Simulation summary

Within DFT-r2SCAN, diffusion of the Co self-interstitial along the coincidence interface of B20 CoSi(001) with Ti-terminated TiN(111) (6:15 surface unit cells, twist angle 0°, in-plane strain in TiN of 1.5% and -2.4%) (remark: this method missed its lab check; an idealized interface; the defect's lowest form includes an antisite, and might come apart; the host has moments that may be an artifact; not relaxed in its magnetic state; the interface was relaxed in a higher electronic state) is found to have an energy change on moving the defect from bulk CoSi to the boundary (negative if energetically favourable) of -3.17 eV.